Calculated properties

[r2SCAN meta-GGA] O at the Σ3 (112)[11̄0] symmetric tilt grain boundary of bcc Ta, one solute per 0.80 nm² of boundary area (remark: only its sign was checked against measurements; the host has moments that may be an artifact): Rice-Wang ΔW_sep per solute, most favorable free-surface site on either side of the fracture (< 0 embrittling) = -0.93 eV, change in work of separation per unit area (solute at its most stable site on either fracture surface) = -0.19 J/m²
[DFT (PBEsol)] Bi at the Σ11 symmetric tilt grain boundary of bcc Mo with boundary plane (332) and tilt axis [11̄0], one solute per 0.93 nm² of boundary area (remark: only its sign in r2SCAN was checked against measurements): Rice-Wang ΔW_sep per solute, most favorable free-surface site on either side of the fracture (< 0 embrittling) = -3.15 eV
[r2SCAN meta-GGA] La at the coincidence-site interface formed by joining Cu(111) to Ru(0001), one solute atom per 0.72 nm², with Ru strained -2.7% and -2.7% to fit a 13:12 surface-cell match at 16.1° rotation (remark: this method missed its lab check; an idealized interface, with no sites tried inside the Ru; the conductor would break within itself first): Rice-Wang ΔW_sep per solute, solute retained on the cleaved Ru surface (< 0 embrittling) = -3.16 eV, W_sep(segregated) − W_sep(clean), solute on the Ru free surface = -0.70 J/m²
[RPBE] Si→W substitution at the coincident-site-lattice interface of C54 TiSi₂(001) and cubic 3C-SiC(111) (Si-terminated), one solute atom in 0.59 nm², cells matched 3:7 at the surfaces, in-plane twist 10.7°, SiC strains 1.6% and 1%, abc setting ordered shortest to longest (remark: the same calculation in r2SCAN missed its lab check; an idealized interface, with no sites tried inside the SiC; includes a transfer of charge that parted faces wouldn't have): Rice-Wang change in work of separation per solute atom, solute on the SiC fracture surface (negative if embrittling) = 3.35 eV
[DFT (PBEsol)] Sn-segregated Ru(0001)/TaN(0001) coincidence interface, with TaN in the WC prototype and Ta-terminated, solute coverage 1 atom per 1.01 nm², 16:13 coincidence cell, 13.9° rotation, TaN strained 2.2% and 2.2% (remark: the same calculation in r2SCAN missed its lab check; an idealized interface, with no sites tried inside the TaN; the conductor would break within itself first): Rice-Wang change in work of separation per solute atom, solute on the TaN fracture surface (negative if embrittling) = -1.39 eV
[DFT (PBEsol)] ruthenium at the coincidence-lattice interface of rhodium (111) with the (0001) face of β-phase Si₃N₄, solute coverage 1 atom per 1.56 nm², 25:3 coincidence cell, 30° rotation, Si₃N₄ strained 2% and 2% (remark: the same calculation in r2SCAN missed its lab check; an idealized interface, with no sites tried inside the Si3N4; the fracture surfaces are metastable; includes a transfer of charge that parted faces wouldn't have): Rice-Wang change in work of separation per solute atom, solute on the Si₃N₄ fracture surface (negative if embrittling) = 1.87 eV
[DFT (PBEsol)] Ni at the coincidence-site interface formed by joining Mo(110) to Ru(0001), one solute atom per 1.05 nm², with Ru strained 3% and 0.9% to fit a 15:16 surface-cell match at 24.7° rotation (remark: the same calculation in r2SCAN missed its lab check; an idealized interface, with no sites tried inside the Ru): Rice-Wang ΔW_sep per solute, solute retained on the cleaved Ru surface (< 0 embrittling) = 0.62 eV
[r2SCAN meta-GGA] C54 TiSi₂ with Mn substituted on Ti sites at the (131) twin boundary, 0.73 nm² of boundary area per solute atom, cell axes in order of increasing length a, b, c (remark: not checked against measurements): change in Griffith work of interfacial separation per solute atom (Rice-Wang, negative if embrittling), solute kept at the site where cleavage finds it = -0.36 eV, change in work of separation per area, solute retained at the site exposed by cleavage = -0.08 J/m², E(solute at its as-cleaved free-surface site) − E(solute substituted in bulk TiSi₂) = -0.66 eV